Calculated properties

compound & symmetry & functional & volume [A^3/atom] \\
\hline
hexagonal MoB2Te4 & P-6m2 & r2SCAN+rVV10 & 22.8 \\